First-principles data

When NaCl-type YSe is calculated with DFT (PBEsol), the formation energy is -1.9 eV per atom. We ran r2SCAN meta-GGA on SnNb$_{2}$TaH (Ama2) and found that its formation energy is -0.3 eV per atom. When NiSrSi$_{3}$ (I4mm) is calculated with r2SCAN meta-GGA, the formation energy is -0.4 eV per atom. We ran HSE06+D3 on PtGeS$_{3}$ (Pmma) and found that its formation energy is -0.5 eV per atom. We ran r2SCAN+rVV10 on Cs$_{2}$SeBr$_{2}$Cl$_{4}$ (I4/mmm) and found that its formation energy is -1.3 eV per atom. We ran rev-vdW-DF2 on Sn$_{4}$Ti$_{3}$Ge$_{2}$F$_{24}$ (P2$_{1}$/c) and found that its formation energy is -2.9 eV per atom. We ran HSE06 hybrid DFT on ZnS (P4$_{2}$/mnm) and found that its formation energy is -0.9 eV per atom. In the lab, ZnS (F-43m) shows a formation enthalpy of -205.98 kJ/mol (298 K, more stable of two crystalline forms). When MnGe3Te4 (Pm) is calculated with r2SCAN+rVV10, the formation energy is -0.1 eV per atom. We ran r2SCAN+rVV10 on GeCl$_{2}$ (Pnma) and found that its formation energy is -0.9 eV per atom. When SnGa$_{3}$In$_{7}$ (I4mm) is calculated with r2SCAN meta-GGA, the formation energy is 0.1 eV per atom. We ran r2SCAN+rVV10 on BeHfSi (P6$_{3}$/mmc) and found that its formation energy is -0.7 eV per atom. When Ta$_{2}$TiTe$_{6}$ (P$\bar{3}$1m) is calculated with r2SCAN+rVV10, the formation energy is -0.5 eV per atom. We ran r2SCAN meta-GGA on TiBaO$_{3}$ (P6$_{3}$mc) and found that its formation energy is -3.4 eV per atom. In experiments on TiBaO3 (P4mm), the formation enthalpy is -1659.8 kJ/mol, or -3.4405 eV/atom (298 K). When Sc2Ti3CN4 (R-3m) is calculated with r2SCAN meta-GGA, the formation energy is -1.9 eV per atom. When KInGe2O6 (C2/c) is calculated with r2SCAN meta-GGA, the formation energy is -1.9 eV per atom. When GaIrVLi (F$\bar{4}$3m) is calculated with r2SCAN+rVV10, the formation energy is -0.6 eV per atom. When RbAs (P3121) is calculated with r2SCAN meta-GGA, the formation energy is -0.5 eV per atom. We ran r2SCAN meta-GGA on LiMgCdIn (F-43m) and found that its formation energy is -0.2 eV per atom. We ran r2SCAN+rVV10 on TaO$_{2}$ (C222$_{1}$) and found that its formation energy is -2.8 eV per atom. We ran r2SCAN meta-GGA on Be$_{3}$Pt$_{2}$Dy (P6/mmm) and found that its formation energy is -0.8 eV per atom. We ran r2SCANh on NbCa$_{3}$NaN$_{4}$ (P$\bar{1}$) and found that its formation energy is -1.2 eV per atom. We ran DFT (PBE) on MnNiAs2 (P-3m1) and found that its formation energy is -0.2 eV per atom. We ran r2SCAN+D4 on BiThO3(IO3) (P21/c) and found that its formation energy is -2.0 eV per atom. We ran r2SCAN+rVV10 on AuLiF$_{4}$ (P4$_{2}$/m) and found that its formation energy is -1.9 eV per atom.